Computed values

With r2SCAN+rVV10, we obtain for a freestanding (101)-oriented Hf0.5Zr0.5O2 thin film 8 cation layers thick, cut from the ferroelectric orthorhombic Pca2_1 phase (P ∥ c, alternating Hf/Zr planes, 1 × (NH2⁻ on the P+ face, H⁺ on the P− face) adsorbed per 37 Å²) (remark: not checked against measurements; sensitive to the arrangement of H) a vacuum level at the polarization's positive face minus that at its negative face of 0.42 eV and a change in ionisation energy from the bare film (from the bulk band edge, mean of both faces) of -0.35 eV.
With HSE06 on r2SCAN+rVV10 geometries, we obtain for a free-standing (001) film of 6 cation layers cut from polar orthorhombic (Pca21) HfO2 (polar axis c, in-plane lattice relaxed, with areas as cut, with 1 × (OH⁻ added on the positive face and H⁺ added on the negative face) per 26 Å² cell) (remark: not checked against measurements; sensitive to the arrangement of H) a vacuum level at the polarization's positive face minus that at its negative face of 0.19 eV.
With r2SCAN on r2SCAN+rVV10 geometries, we obtain for a free-standing (101) film of 8 cation layers cut from polar orthorhombic (Pca21) ZrO2 (polar axis c, with 1 H2O taken up on each face and 1 × (H⁺ taken off on the positive face and H⁺ added on the negative face) per 37 Å² cell) (remark: not checked against measurements; sensitive to the arrangement of H) a vacuum level at the polarization's positive face minus that at its negative face of -0.44 eV.